We ran LAK on r2SCAN geometries on an In atom (neighbours O at 2.13, 2.16, 2.16 and 2.26 Å; H at 2.32 Å; nearest metal In at 3.20 Å; 2.0 Å from the defect) at an O vacancy holding one H (charge 0; as H on metal; the missing O was bonded to 3 In; nearest metals In at 2.0 Å, In at 2.3 Å, In at 2.5 Å, In at 3.0 Å and In at 3.5 Å) in amorphous 3:2:1 indium-gallium-zinc oxide (remark: a learned potential made the glass; it may ionize in a larger cell; this form is never the stable one in HSE06) and found that its net s spin on the atom (in its PAW sphere) is 0.054 electrons, its net p spin on the atom (in its PAW sphere) is 0.031 electrons and its net d spin on the atom (in its PAW sphere) is 0.004 electrons.
We ran HSE06 ΔSCF on r2SCAN geometries on a Ga atom (neighbours O at 1.77, 1.80 and 1.81 Å; nearest metal Ga at 2.83 Å; 2.32 Å from the defect) at an O vacancy (charge +2; the missing O was bonded to 2 Ga and 1 Zn; nearest metals Ga at 2.3 Å, Zn at 2.7 Å, Ga at 3.2 Å, Ga at 3.4 Å and Zn at 3.5 Å) in amorphous 1:3:2 indium-gallium-zinc oxide (remark: not checked against measurements; a learned potential made the glass; without the cell's charged background, about 0.2 eV higher per unit of positive charge) and found that its core-level Ga 2p binding-energy shift (relative to its element's mean in the defect-free film) is 0.89 eV.
We ran rev-vdW-DF2//r2SCAN+rVV10 on HfF4(ads) on dehydrated amorphous SiO2, 1.4 free OH per 100 Å², strained Si exposed (coverage 0.69 per nm², reacted: split into HfF2 (on O) and 2 × F (on Si), 2 Hf-F bonds opened) (remark: the same calculation in r2SCAN+rVV10 missed its lab check; one small patch, and a learned potential made the glass; the surface is metastable, as it has a lower form; other products may be lower) and found that its reactive adsorption energy from the gas (negative if exothermic) is -4.10 eV.
When the gas-phase dissociative electron attachment e⁻ + GeF(dmamp) → GeF + dmamp⁻ (dmamp: 1-dimethylamino-2-methyl-2-propoxo) is calculated with PBE0-D3(BJ)//ωB97X-D3(BJ) (remark: not checked against measurements), the thermochemical threshold energy at 0 K is 2.78 eV.
When the C(CH3)CH2CH2CHCH ring adsorbed on the silicon-terminated (210) face of HfSi (axes ordered b < c < a) is calculated with rev-vdW-DF2 (remark: this method missed its lab check), the formation energy (against CH4(g) and H2(g)) is 4.99 eV.
When an O atom (bonded to 1 H at 0.96 Å, 1 Al at 1.88 Å and 1 Ga at 1.97 Å; bonded to the added H; 0.4 Å into the amorphous Al2O3 from the interface) at an O vacancy with added 2 H (charge +2; 0.9 Å into the amorphous InGa3Zn2O8 from the interface) in a stack of amorphous Al2O3 on amorphous InGa3Zn2O8 is calculated with r2SCAN ΔSCF on HSE06 geometries (remark: atoms' shifts narrowly missed their lab check; one small model of the interface; includes a wider rearrangement of the stack; includes this model's interface dipole), the core-level O 1s binding-energy shift (relative to the mean line inside the amorphous InGa3Zn2O8 without the defect) is 0.93 eV.
We ran B3LYP-D4/C-PCM on the first intermediate in the aqueous cleavage of the Si-O bond of Si(OH)2F-OSi(OH)3 (a cluster model of SiO2) by water (helped by H2SO4) (3 further explicit waters, etchant at 1 mol/L, its parts already together, associative path; at this point: adduct) and found that its Si-O distance (bond to the leaving group) is 1.650 Å.
We ran optB88-vdW//rev-vdW-DF2 on the dissociation of adsorbed SiCl3CH2CHCH2 into adsorbed SiCl2CH2CHCH2 and Cl on the Co/Si-terminated CoSi(100) surface (remark: not checked against measurements; an adsorbed state has a lower form, perhaps behind a barrier) and found that its reaction energy (each species adsorbed separately) is -1.07 eV.
When a recoiling N atom in Si3N4 (β-Si3N4 structure, off the threefold axes, bonded to 3 Si, 182-atom cell at 0 K, kicked about 3° off the line of one of its bonds, away from that neighbour, 54° from pointing at a bonded neighbour, 93° from the c axis, on a line that passes 0.2 Å from the N atom 4.2 Å ahead, one trajectory after a recoil of 20.6 eV) is calculated with r2SCAN molecular dynamics, the kinetic energy of the struck atom (at 2.72 fs) is 17.66 eV, the kinetic energy of the struck atom (at 3.44 fs) is 16.37 eV, the kinetic energy of the struck atom (at 5.79 fs) is 12.44 eV, the kinetic energy of the struck atom (at 8.5 fs) is 9.38 eV, the kinetic energy of the struck atom (at 11.61 fs) is 7.14 eV and the kinetic energy of the struck atom (at 17.96 fs) is 3.58 eV.
When the MoO2Br2···SiH3NHSiH3 precursor complex en route to MoO(N(SiH3)2)(OH)Br2 in the gas phase (singlet; second reactant: a molecular model of an imide bridge; surface modeled: silicon nitride) is calculated with ωB97M-V//ωB97X-D3(BJ) (remark: not checked against measurements), the enthalpy at 298 K relative to the separated reactants is -35.7 kJ/mol.
We ran ωB97M-V//ωB97X-D3(BJ) on gaseous CFBr (name: bromofluoromethylene) and found that its vertical ionization energy is 10.55 eV and its adiabatic ionization energy is 9.84 eV.
When an O atom (bonded to 4 In; to 5 In without the defect; 3.59 Å from the defect) at an O vacancy (charge +2; the missing O was bonded to 3 In and 1 Zn; nearest metals Zn at 2.5 Å, In at 2.6 Å, In at 2.7 Å, In at 2.7 Å and In at 3.0 Å) in amorphous ternary oxide containing indium and zinc in a mole ratio of 5 to 1 is calculated with DFT (r2SCAN) (remark: such values missed their lab check; a learned potential made the glass), the quadrupole coupling C_Q of ¹⁷O is -1.88 MHz and the field-gradient asymmetry η is 0.70.
When the gas-phase dissociation SiF3(OSiMe3) → SiF3 + OSiMe3 is calculated with B2GP-PLYP-D3(BJ)//ωB97X-D3(BJ) (remark: not checked against measurements), the bond dissociation energy at 0 K is 6.31 eV.
When the reaction Ti(N(CH3)2)3(Cp)* → Ti(N(CH3)2)3* + (Cp)* on Si-terminated C54-TiSi2(111) is calculated with harmonic transition-state theory on rev-vdW-DF2 (remark: this method missed its lab check on barriers; the surface itself rearranges; a much lower path may exist; DFT didn't follow the whole path), the log10 of the backward rate constant in s⁻¹ (300 °C, per site at unit coverages) is 2.0.
We ran rev-vdW-DF2 on the step in which adsorbed MoF2 and adsorbed H react to give adsorbed MoF and adsorbed HF on Mo(111) and found that its Mo-F distance in the transition state (breaking bond) is 3.88 Å, its F-H distance in the transition state (forming bond) is 1.15 Å, its magnitude of the transition state's imaginary frequency (rigid slab) is 827 cm-1, its net Bader charge on the adsorbate in the transition state is -0.89 e and its zero-point correction to the forward barrier is -0.08 eV.
We ran ωB97M-V//ωB97X-D3(BJ) on the gas-phase dissociation MoH2Cl⁺ (rearranged) → MoH2⁺ (rearranged) + Cl (remark: not checked against measurements) and found that its dissociation energy at 0 K is 2.94 eV.
We ran r2SCAN+rVV10 on a free-standing (110) film of 6 cation layers cut from tetragonal (P42/nmc) HfO2 (indexed on a 3.6 × 3.6 × 5.2 Å cell, 1×2 cell, bare, held to its symmetry) (remark: not checked against measurements; keeps its phase only while its symmetry is held) and found that its mean bond length in cation layer 1 (counted from the surface, mean of both faces) is 2.076 Å, its mean bond length in cation layer 2 (counted from the surface, mean of both faces) is 2.117 Å and its mean bond length in cation layer 3 (counted from the surface, mean of both faces) is 2.150 Å.
We ran DD-PBE0 on HSE06 geometries on a vacant P site (VP) in GaP (charge 0, spin 1/2, about Cs symmetry, nucleus: Ga with 3 P at 2.35 to 2.41 Å, with the most spin, mean of 2 alike) (remark: this charge is never the stable one; the isotropic part lacks core polarization) and found that its isotropic ⁶⁹Ga hyperfine coupling a is 602 MHz and its axial ⁶⁹Ga hyperfine coupling b (A∥ = a + 2b) is 30.4 MHz.
When Si replacing N (SiN) in AlN (charge 0, spin 1/2, about C1 symmetry, nucleus: Al with 3 N at 1.87 to 1.88 Å and 1 Si at 2.22 Å, 2.22 Å from the atom with the most spin) is calculated with PBEsol on HSE06 geometries, the quadrupole coupling eQVzz/h of ²⁷Al is -2.27 MHz and the net spin on the atom (in its Voronoi cell) is 0.013 electrons.
We ran transition-state theory on rev-vdW-DF2//r2SCAN+rVV10 on the reaction [C2H5O]* + Ru(tmm)(CO)3 → [C2H5O]Ru(tmm)(CO)2* + CO (Ru(tmm)(CO)3 = tricarbonyl(trimethylenemethane)ruthenium) at a full inhibitor layer of ethanol (bound by EtOH → C2H5O* + ½ H2; 4.2 per nm²) on bare Pt(111) (1.67 nm² cell, gas at 10 Pa) (remark: not checked against measurements; an unconfirmed saddle; the reference layer relaxed to a lower form; with estimated vibrations) and found that its log10 of the net rate per site in s⁻¹, ignoring competing reactions (150 °C) is -17.4, its log10 of the net rate per site in s⁻¹, ignoring competing reactions (250 °C) is -14.5 and its log10 of the net rate per site in s⁻¹, ignoring competing reactions (350 °C) is -12.4.
We ran PBEsol on HSE06 geometries on the S–C complex (S_{Si}–C_{i}) in Si (charge +1, spin 1/2, about Cs symmetry, nucleus: Si with 1 S at 2.26 Å and 3 Si at 2.32 to 2.38 Å, 3.25 Å from the atom with the most spin, mean of 2 alike) (remark: another electronic state than HSE06's) and found that its net spin on the atom (in its Voronoi cell) is 0.013 electrons.
We ran r2SCAN+rVV10 on monoclinic Hf0.5Zr0.5O2 (P21/c) alloyed with Ce at 6.25% of the metal sites (ε_xx = ε_yy = -1% referred to the polar phase's (111) plane, this phase's own lowest-energy orientation, one SQS realization, Hf15Zr15Ce2O64) (remark: not checked against measurements; the monoclinic phase is strongly distorted) and found that its energy relative to the polar Pca21 film is 32.0 meV per formula unit.
We ran r2SCAN+rVV10 on monoclinic (P21/c) HfO2 with Ni on 3.12% of the cation sites and compensating vacancies on 1.56% of the O sites (stress-free, one quasi-random Hf31NiO63 cell) and found that its monoclinic angle is 99.3 degrees, its volume per cation site is 34.21 Å³ and its net spin moment of the cell (from a start with parallel spins) is 2 μB.
When the reaction NH3* + Cl* → NH2* + HCl* on Mo/Si-terminated tetragonal MoSi2(110) is calculated with rev-vdW-DF2 (remark: not checked against measurements), the reaction energy (each species adsorbed separately) is 1.25 eV.